First-principles data

Task: estimate the harmonic transition-state theory on r2SCAN+rVV10//rev-vdW-DF2 result for the surface reaction N₂H₄(ads) → 2 NH₂(ads) on Ir(111) with 3.1 preadsorbed acetylacetonate ligands per nm² (1.61 nm² cell, acac: acetylacetonate) (remark: the same calculation in rev-vdW-DF2 missed its lab check on clean surfaces' barriers; the layer rearranges into a higher form than its reference, and a lower one may exist; the layer has a lower arrangement that the search missed; the search may have missed a lower arrangement of the layer).
Answer: log10(k_1/s⁻¹), forward step, T = 200 °C 7.8, log10(k_1/s⁻¹), forward step, T = 300 °C 8.8 and log10(k_1/s⁻¹), forward step, T = 400 °C 9.5

Q: What does HSE06 ΔSCF on r2SCAN+rVV10 geometries give for a C atom (bonded to 3 H and Al; C-Al 1.98 Å) of intact adsorbed AlMe3 on β-Si₃N₄ (101̄0) with surface densities of 4.5 nm⁻² for NH₂ and 4.5 nm⁻² for NH (adsorbed at a surface density of 0.76 × 10¹⁴ per cm²) (remark: its lab check passed, but had no case like this)?
A: The C 1s binding energy (referenced to the vacuum level of the adsorbate-free surface, calibrated to one measured line) is 287.32 eV.

Q: What does LAK on r2SCAN geometries give for an O atom (bonded to 3 In; 3.89 Å from the defect) at an O vacancy holding one H (charge +1; as H on metal; the missing O was bonded to 3 In; nearest metals In at 2.0 Å, In at 2.3 Å, In at 3.4 Å, In at 3.6 Å and In at 3.8 Å) in amorphous In-Zn-O with In:Zn = 2:1 (remark: such values missed their lab check; a learned potential made the glass)?
A: The ¹⁷O quadrupole coupling constant (C_Q) is 2.83 MHz.

Q: What does PBE0-D3(BJ)//ωB97X-D3(BJ) give for the gas-phase dissociative electron attachment e⁻ + Te(OiPr)2 → Te(OiPr)⁻ + OiPr (remark: not checked against measurements)?
A: The thermodynamic threshold (T = 0 K) is 0.50 eV.